Calculated properties

When P substituting for O in PuO2 [Fm-3m] (3.12% P) is calculated with PBEsol+U, the net spin magnetic moment per cell is 63 Bohr magnetons and the largest atomic spin magnetic moment is 3.672 Bohr magnetons.
When a Cu(Co) center in IrCoGa2 [P4/mmm, no. 123] (1-in-8 replacement) is calculated with DFT-r2SCAN (remark: doubtful), the net spin magnetic moment per cell is 5.848 Bohr magnetons.
We ran DFT-r2SCAN on a V(F)[0] center in CsAgZrF6 [P312, no. 149] (supercell of 54 atoms) and found that its net spin magnetic moment per cell is 1 Bohr magnetons and its largest atomic spin magnetic moment is 0.134 Bohr magnetons.
We ran DFT-PBEsol on a N(i)[0] center in SrMg2N2 [P4mm, no. 99] (supercell of 30 atoms) and found that its net spin magnetic moment per cell is 1 Bohr magnetons and its largest atomic spin magnetic moment is 0.263 Bohr magnetons.
When a vanadium dopant on a Mn site in Mn2Al5 [R-3m, no. 166] (1-in-8 replacement) is calculated with DFT-r2SCAN (remark: doubtful), the net spin magnetic moment per cell is 18.41 Bohr magnetons.
When a V(F)[0] center in BaSrCu2S2F2 [P4mm, no. 99] (supercell of 32 atoms) is calculated with DFT-PBEsol (remark: doubtful), the net spin magnetic moment per cell is 0.926 Bohr magnetons.
We ran mTASK on a S(P) center in Rb2Mg3GeP4 [C222, no. 21] (1-in-16 replacement) and found that its net spin magnetic moment per cell is 1 Bohr magnetons and its largest atomic spin magnetic moment is 0.289 Bohr magnetons.
We ran DFT (LDA) on Pb substituting for Bi in BiNiF6 [R-3] (1 in 4) (remark: doubtful) and found that its net spin magnetic moment per cell is 5.13 Bohr magnetons.
When a neutral P vacancy (site 2 of 6) in In3GaAl2P6 [Pm] (24-atom cell) is calculated with LAK (remark: doubtful), the net spin magnetic moment per cell is 0.333 Bohr magnetons and the largest atomic spin magnetic moment is 0.062 Bohr magnetons.
When a Si(Se) center in 1T-vanadium diselenide [P-3m1, no. 164] (1-in-18 replacement) is calculated with HSE03, the net spin magnetic moment per cell is 10.58 Bohr magnetons and the largest atomic spin magnetic moment is 1.652 Bohr magnetons.
We ran rVV10 on a V(Se)[0] center (site 4 of 4) in Zr5S2Se8 [C2/m, no. 12] (supercell of 30 atoms) (remark: doubtful: the moment doesn't fit the electron count, so bands are partly filled on this k-mesh) and found that its net spin magnetic moment per cell is 0.999 Bohr magnetons and its largest atomic spin magnetic moment is 0.106 Bohr magnetons.
When a Cd(Sc) center (site 2 of 2) in Sc2TaNbO8 [P2, no. 3] (1-in-4 replacement) is calculated with DFT-PBEsol, the net spin magnetic moment per cell is 0.994 Bohr magnetons and the largest atomic spin magnetic moment is 0.120 Bohr magnetons.